{"formula": "intermetallic Hf2AuIn", "sg": "P4/mmm", "xc": "r2SCAN", "free-carrier plasma energy without interband screening [eV]": 4.77, "lowest principal unscreened plasma frequency [eV]": 4.07, "first (lowest) plasmon energy [eV]": 13.31, "Q_LSP (−ε′/ε″) at 633 nm": 0.32, "solar absorptance of an opaque sample [%]": 42, "daylight transmission at 10 nm thickness [%]": 35}
{"formula": "niobium iron silicide (Nb2FeSi3)", "sg": "P6_3/mmc", "xc": "r2SCAN", "mean atoms-in-molecules (AIM) basin volume for Nb [Å^3]": 13.7, "mean atoms-in-molecules (AIM) basin volume for Fe [Å^3]": 12.1, "mean atoms-in-molecules (AIM) basin volume for Si [Å^3]": 13.1}
{"formula": "lanthanum selenide (La10Se19)", "sg": "P4_2/n", "xc": "r2SCAN+rVV10", "single-crystal elastic constant C11 [GPa]": 128, "single-crystal elastic constant C12 [GPa]": 38.7, "single-crystal elastic constant C13 [GPa]": 41.4, "single-crystal elastic constant C33 [GPa]": 127, "single-crystal elastic constant C44 [GPa]": 33.7, "single-crystal elastic constant C66 [GPa]": 40.1}
{"formula": "intermetallic LaPdAl5", "sg": "P4/mmm", "xc": "r2SCAN", "real part of the dielectric function at 633 nm": 2.5, "absorptive part ε2 of the complex permittivity for 633 nm light": 23}
{"formula": "BeMgSi2P4", "sg": "I-4", "xc": "r2SCAN", "principal component of the electric field gradient at the magnesium site [×10²¹ V/m²]": 0.19, "magnesium electric field gradient (EFG) asymmetry parameter": 0.00, "magnitude of CQ(Mg) [MHz]": 0.912, "highest Mg NQR frequency [MHz]": 0.274, "principal component of the electric field gradient at the beryllium site [×10²¹ V/m²]": 0.13, "beryllium electric field gradient (EFG) asymmetry parameter": 0.00}
{"formula": "intermetallic CaPdBi2", "sg": "Cmcm", "xc": "r2SCAN+rVV10", "reflectivity at 450 nm [%]": 49, "reflectivity at 550 nm [%]": 48, "reflectivity at 633 nm [%]": 54, "reflectivity at 650 nm [%]": 56}
{"formula": "ScNiSn2", "sg": "Cmcm", "xc": "r2SCAN", "density of electronic states at εF [per eV per atom]": 0.44}
{"formula": "lanthanum palladium zinc silicide (LaPdZnSi2)", "sg": "I-4m2", "xc": "r2SCAN", "wavelength of the reflectance dip [nm]": 570, "reflectivity at the dip [%]": 45}